First-principles data

r2SCAN meta-GGA predicts that Cd on Nb's site in Nb (Im-3m) has a defect relaxation volume (216-site supercell) of 1.8 Å³, a nearest defect atom–Nb distance of 2.94 Å and a net atomic charge of the Cd defect atom from Bader analysis of -0.80 e.
r²SCAN-D4/SMD//B3LYP-D4 with no outer waters gives the aqueous conversion of [B(C3H3O4)(OH)2(H2O)] (tetrahedral, singlet, ligand bound by 1 carboxyl O, protonated at carboxyl O) to [B(C3H2O4)(OH)] (trigonal planar, singlet, ligand bound by 2 carboxyl O) (balanced by liquid water; ligand, in any protonation state: malonate) (remark: not checked against measurements) a ΔG°(25 °C) of -4.2 kJ mol⁻¹.
r2SCAN meta-GGA predicts that B_i at the (101) twin in C54 TiSi$_2$ (most stable site, one solute atom per 0.80 nm², with a the shortest axis and c the longest) has a d$_{min}$(B-Si) at the B solute of 2.00 Å, a d$_{min}$(B-Ti) at the B solute of 2.49 Å, a net Bader charge of the B solute of -2.38 e and a Voronoi polyhedral volume of the B solute atom of 9.3 Å³.
optB88-vdW//rev-vdW-DF2 predicts that CH$_2$C(C)CH$_2$* → CH$_2$CC* + CH$_2$* on Ru(10$\bar{1}$1) (remark: not checked against measurements) has a reaction energy with each species adsorbed separately of 0.02 eV.
LAK ΔSCF on r²SCAN geometries predicts that an O atom (of a hydroxyl; neighbours Ga at 2.00 Å (which has 5 O), In at 2.17 Å (6 O); H at 0.987 Å; 0.99 Å from the defect) at interstitial H (charge -1; as a hydroxyl; nearest metals Ga at 2.4 Å, In at 2.5 Å, In at 2.8 Å, In at 3.2 Å and Zn at 3.3 Å) in a-InGaZnO$_4$ (cooling rate 3 K/ps) (remark: a learned potential made the glass; it may ionize in a larger cell; metals trap two of the electrons, and in HSE06 such forms are almost never as stable as charge +1; includes a lasting rearrangement of the glass; without the cell's charged background, about 0.2 eV higher per unit of positive charge) has a XPS chemical shift ΔE$_b$ of the O 1s level relative to its mean in the defect-free film of 0.90 eV.
rev-vdW-DF2 predicts that Al(C$_2$H$_5$)$_3$ on Al/Ni-terminated NiAl(110) with preadsorbed Cp (3.0 nm⁻²) (surface cell area 1.64 nm²) has a q$_{Bader}$(ads) of -0.02 e, a ΔWF on adsorption of 0.52 eV and an upper end of the adsorbate's harmonic vibrational spectrum of 2983 cm^-1.
r2SCAN meta-GGA gives regular silicon-oxygen bond near the interface of amorphous SiO$_2$ on amorphous InGaZnO$_4$ (0.1 Å into the amorphous InGaZnO4 from interface 2, total charge 0, reaction: Si-O + H2 → Si-H + H-O) (remark: one path at one site in one model; an end point may not be fully relaxed; the path dips below its start; not checked against measurements) an initial-state energy relative to the isolated neutral site and gas-phase H$_2$ of 0.26 eV.
r²SCAN ΔSCF gives an O atom (neighbours Ga at 1.90 Å (which has 4 O), Zn at 1.96 Å (3 O), Zn at 2.11 Å (5 O), In at 2.14 Å (5 O); 2.59 Å from the defect) at an O vacancy holding one H (charge +1; as H on metal; the missing O was bonded to 2 In and 2 Zn; nearest metals Zn at 2.0 Å, In at 2.1 Å, In at 2.4 Å, Zn at 2.6 Å and Zn at 3.1 Å) in amorphous In-Ga-Zn-O (In:Ga:Zn = 3:1:1) (remark: not checked against measurements; a learned potential made the glass; without the cell's charged background, about 0.2 eV higher per unit of positive charge) a XPS chemical shift ΔE$_b$ of the O 1s level relative to its mean in the defect-free film of 1.09 eV.
r²SCAN+rVV10 gives the reaction N-H* + MoCl5 → N-MoCl4* + HCl at a full inhibitor layer of pinacolborane (bound by HBpin + H* → BC6H12O2* + H2; 1.7 per nm²), less one molecule per cell, on a-Si$_3$N$_4$ with 4.3 NH$_2$/nm² and 4.3 NH/nm² (1.16 nm² supercell) (remark: not checked against measurements; its edge-sharing tetrahedra may be unusually reactive; one patch of a glass that a learned potential made; the slab has a lower form) an E$_{TS}$ − E(separated reactants) of -1.06 eV, an energy barrier with respect to the adsorbed state of 0.57 eV, a shift of the transition-state energy by the inhibitor, inhibited less uninhibited surface, each at its best site of -0.07 eV, a final-state energy with products adsorbed, relative to reactants at infinite separation of -1.23 eV and a reaction energy from the separated reactants to the separated products of -0.83 eV.
r²SCAN + T-matrix and Boltzmann transport predicts that an Al dopant on an In site in zincblende InAs (No. 216) (defect charge q = 0, n$_{def}$ = 1 × 10^20 cm^-3, T = 300 K, RTA solution) (remark: this method missed its lab check; the host's gap nearly or wholly closes in this functional) has a frequency below which phonons contribute 50% of κ$_L$ of 1.0 THz and a phonon mean free path at 50% cumulative thermal conductivity of 380 nm.
rev-vdW-DF2 predicts that the reaction SiHCH2CHCH2* → CH2CHCH2* + SiH* on Si-terminated IrSi(011) (axes b < a < c) (remark: not checked against measurements) has a reaction energy with each species adsorbed separately of 0.15 eV.
vdW-DF2 predicts that InCl$_3$ on an otherwise clean Ir(111) surface (molecular adsorption, coverage 0.98 nm⁻²) (remark: at best metastable, as a reacted form is lower in r2SCAN+rVV10) has a shortest bond from adsorbate In to surface Ir of 2.67 Å.
B3LYP-D4/C-PCM with 12 explicit outer waters predicts that [WOF$_2$(OH)(H$_2$O)$_2$] in water (spin-1/2 octahedral complex) has a mean bond length ⟨W–F⟩ of 1.967 Å, an average tungsten–oxo bond length of 1.734 Å, an average tungsten–hydroxide bond distance of 1.960 Å, an average W–OH₂ bond length of 2.194 Å, a number of solute–H···OH₂ hydrogen bonds to the outer waters of 5 and a n$_{HB}$ accepted from outer-shell waters of 4.
HSE06 on r²SCAN geometries predicts that a Ga atom (bonded to 4 O; 2.63 Å from the defect) at an O vacancy holding two H (charge +2; as one H on metal and a hydroxyl; the missing O was bonded to 3 Ga; nearest metals Ga at 1.8 Å, Ga at 1.9 Å, Ga at 2.2 Å, Ga at 2.8 Å and Ga at 2.9 Å) in a-Ga$_2$O$_3$ (remark: such values missed their lab check; a learned potential made the glass) has a ⁷¹Ga quadrupole coupling C_Q (eQV_zz/h) of 28.8 MHz.
r²SCAN+rVV10 gives a free-standing (111) slab of monoclinic (P21/c) ZrO$_2$ with 5 cation layers (biaxially strained by +1.5%, no adsorbates) (remark: not checked against measurements) an average surface M–O_2c bond length of 2.01 Å, a mean QTAIM charge of surface O with 2 nearest-neighbour cations of -1.26 e, an average surface M–O_3c bond length of 2.17 Å, a mean QTAIM charge of surface O with 3 nearest-neighbour cations of -1.34 e, an average surface M–O_4c bond length of 2.23 Å and a mean QTAIM charge of surface O with 4 nearest-neighbour cations of -1.35 e.
RPBE on r²SCAN geometries predicts that Si diffusion via vacancies in C1 Ta2 (No. 164) (substitutional on the Ta site, paired with V_Ta) (remark: not checked against measurements; activation energies built on it missed their lab check) has a migration energy in the (001) plane of 3.52 eV, an upper bound on the barrier to 3D long-range migration, E$_m$ of 4.95 eV and a highest saddle-point energy for solute jumps, relative to the most stable solute–vacancy pair of 3.52 eV.